Crystal  System  Functional  Remark  Quadrupole coupling C_Q of ¹¹⁵In [MHz]
InGaZnO4 in the amorphous phase  In atom (bonded to 5 O; to 6 O without the defect; 2.45 Å from the defect) at an O vacancy holding one H (charge +1; as H on metal; the missing O was bonded to 1 In, 1 Ga and 1 Zn; nearest metals Zn at 2.0 Å, Ga at 2.0 Å, In at 2.5 Å, Ga at 2.7 Å and Ga at 3.1 Å)  HSE06 on r²SCAN geometries  such values missed their lab check, which had only other elements; a learned potential made the glass  262